DFT results

Q: What does r2SCAN give for the Σ = 3 (55-1)/(117)[1-10] asymmetrical tilt boundary in CsCl-type IrAl (remark: not checked against measurements; a lower structure may exist)?
A: The grain-boundary energy, γ<sub>GB</sub> is 1.277 J/m² and the ΔV/A is 0.45 Å.

Q: What does PBEsol give for the Σ5 (790)/(11 -3 0)[001] asymmetric tilt grain boundary in bcc Ta (remark: the same calculation in r2SCAN missed its lab check)?
A: The grain-boundary energy, γ<sub>GB</sub> is 1.579 J/m².

Task: estimate the PBEsol result for the Σ41 (443)[1-10] symmetric tilt grain boundary in CsCl-type RhAl (remark: not checked against measurements; a lower structure may exist).
Answer: grain-boundary energy, γ<sub>GB</sub> 1.619 J/m²

Q: What does RPBE give for the Σ11 (110) twist grain boundary in bcc Mo (remark: the same calculation in r2SCAN missed its lab check)?
A: The grain-boundary energy, γ<sub>GB</sub> is 0.985 J/m².

Task: estimate the r2SCAN result for the asymmetric 73° grain boundary (4 -1 -3)/(-2 1 15) in D023 Al3Zr (remark: not checked against measurements).
Answer: grain-boundary energy γ<sub>GB</sub> 1.25 J/m²

Q: What does RPBE give for the Σ31 (7-32)[11-2] symmetric tilt grain boundary in CsCl-type NiAl (remark: not checked against measurements; a lower structure may exist)?
A: The grain-boundary energy, γ<sub>GB</sub> is 1.055 J/m².

Q: What does r2SCAN give for the asymmetric 46.4° grain boundary (12 -11 5)/(16 -3 -5) (Σ29) in fluorite CoSi2 (remark: not checked against measurements; a lower structure may exist)?
A: The grain-boundary energy γ<sub>GB</sub> is 1.39 J/m².

Task: estimate the HSE06 result for the (-101) interface between twin-related β-Ga<sub>2</sub>O<sub>3</sub> domains (remark: not checked against measurements).
Answer: grain-boundary energy, γ<sub>GB</sub> 1.138 J/m²

Q: What does r2SCAN give for the asymmetric 48.2° grain boundary (5 -7 1)/(-1 -1 1) (Σ15) in L12 Zr3Al (remark: not checked against measurements)?
A: The grain-boundary energy γ<sub>GB</sub> is 0.86 J/m².

Q: What does RPBE give for the Σ7 (321)[-111] symmetric tilt grain boundary in fcc Al (remark: the same calculation in r2SCAN missed its lab check)?
A: The grain-boundary energy, γ<sub>GB</sub> is 0.476 J/m².

Task: estimate the PBEsol result for the Σ51 (551)[1-10] symmetric tilt grain boundary in rock-salt TiC (remark: not checked against measurements).
Answer: grain-boundary energy, γ<sub>GB</sub> 1.871 J/m²

Q: What does PBEsol give for the Σ17 (410)/[001] symmetric tilt GB in B1-MgO (remark: not checked against measurements)?
A: The grain-boundary energy, γ<sub>GB</sub> is 1.635 J/m².

Q: What does r2SCAN give for the Σ11 (332)[1-10] symmetric tilt grain boundary in rock-salt ZrN (remark: not checked against measurements; a lower structure may exist)?
A: The grain-boundary energy γ<sub>GB</sub> is 1.956 J/m² and the ΔV/A is 0.56 Å.

Q: What does r2SCAN give for the Σ11 (441)/(-2-25)[1-10] asymmetric tilt grain boundary in CsCl-type RuAl (remark: not checked against measurements)?
A: The grain-boundary energy γ<sub>GB</sub> is 1.722 J/m² and the ΔV/A is 0.26 Å.

Q: What does r2SCAN give for the Σ3(774)/(558)[1-10] asymmetric tilt GB in bcc W (remark: this method missed its lab check)?
A: The grain-boundary energy γ<sub>GB</sub> is 2.517 J/m² and the ΔV/A is 0.33 Å.

Q: What does PBEsol give for [1-210](30-34) STGB of hcp Zr (remark: the same calculation in r2SCAN missed its lab check; may depend on the cell's size)?
A: The grain-boundary energy, γ<sub>GB</sub> is 0.501 J/m².